Calculated properties

Task: estimate the r²SCAN+rVV10 result for U<sub>2</sub>PS [R-3m].
Answer: energy given off in reacting with ice 2.93 eV per molecule

Q: What does DFT-r2SCAN give for V3Ni5Pt4 [I4/mmm]?
A: The magnetic moment is 0.00 μB per atom.

Task: estimate the r²SCAN+rVV10 result for Tl2BaSnSe4 [I-42m].
Answer: formation energy -0.97 eV per atom

Task: estimate the DFT-r2SCAN result for BaNi2Sb4 [I4/mmm].
Answer: volume 27.7 Å³ per atom